Calculated properties

[GAM] Cs5CuAs2 (R-3m): volume = 44.5 Å³/atom
[r2SCAN] MoRuCo (P63/mmc), +1.5% uniaxial deformation along [1-100]: volume = 13.1 Å³/atom
[PBEsol] TiTaCr4 (F-43m): volume = 13.2 Å³/atom
[HSE06] Y3PSb2 (P-3m1): volume = 27.1 Å³/atom
[r2SCAN] YScOS2 (P4/nmm): volume = 18.8 Å³/atom
[PBEsol] ordered Zr0.5Ti0.5Pd (P4/mmm), -1% (001) biaxial strain: volume = 16.5 Å³/atom
[PET-OMat-S (machine-learned potential)] Ni3Te4 (C2/m): volume = 20.4 Å³/atom
[PBEsol] Hf4InC2Sb (P-6m2): volume = 17.0 Å³/atom
[HSE03] Fe2AgMg3 (P4/mmm) (remark: doubtful): volume = 17.3 Å³/atom
[SevenNet-0 (machine-learned potential)] Cu2Bi2O7 (C2/m) (remark: doubtful: it relaxed to a cell whose proportions differ from the given one's by over 8%): volume = 16.3 Å³/atom
[PET-OMat-S+D3(BJ) (machine-learned potential)] chalcopyrite ZnSiP2 (I-42d), -0.8% biaxial strain in the (001) plane: volume = 18.5 Å³/atom
[r2SCAN+D3(BJ)] C5N4 (R3c), under 1 GPa: volume = 12.9 Å³/atom